{"compound": "monoclinic ZrO2", "system": "chlorine–hydrogen defect pair (Cl_O–H_i), charge +1, spin 1/2, on the O site with 3 Zr at a mean 2.09 Å, about C1 symmetry, nucleus: Zr with 7 O at 2.05 to 2.29 Å, 3.17 Å from the atom with the most spin", "method": "HSE06", "remark": "not checked against measurements; this charge is never the stable one", "CQ(⁹¹Zr) [MHz]": -9.63, "quadrupole asymmetry parameter": 0.27}